DFT results

formula  space group  case  functional  result
Ge3AsO4F3  P1  -  HSE06+BSE  binding energy of the first direct exciton 1.207 eV; lowest dipole-allowed exciton energy 3.734 eV; BSE refractive index at 589 nm 2.004
Na3BiSe4  C2/m  on the lattice of Ag3BiSe4  HSE06 hybrid DFT  mean density of states in a window of roughly ±0.2 eV centred on EF 0.330 states/eV per atom